DFT results

r²SCAN+rVV10 on r²SCAN geometries run on Cu atom dissolved interstitially in amorphous Zr2Al2O7, q = +1, mean over supercells (remark: not checked against measurements; a learned potential made the glass) finished: migration barrier over 10 Å from the lowest-energy site = 1.51 eV
HSE06 on r²SCAN geometries run on Ga atom dissolved interstitially in amorphous Al2O3, q = +1, mean over supercells (remark: not checked against measurements; a learned potential made the glass; a lower path may be missing) finished: migration barrier over 10 Å from the lowest-energy site = 3.71 eV
PBEsol on r²SCAN geometries run on densified a-SiO2 with one extra Al atom, q = 0, mean over supercells (remark: not checked against measurements; the glass is a bond-switching model) finished: migration barrier over 10 Å from the lowest-energy site = 2.46 eV
PBEsol on r²SCAN geometries run on an extra K atom in amorphous SiO2 with one OH group to six Si, charge +1, mean over cells (remark: not checked against measurements; the glass is a bond-switching model) finished: migration barrier over 10 Å from the lowest-energy site = 0.78 eV